Simulation summary

With DFT (PBEsol), we obtain for the F adatom on the (111) surface of cobalt metal (Fm-3m, no. 225) (unreconstructed stepped (332) surface, 11.3 Å wide terraces, close-packed B steps with triangular microfacets, F adsorbed in fcc hollows at the terrace center every 7.3 Å parallel to the step, each bound to 3 terrace Co) a μ(F) of 0.1 μB.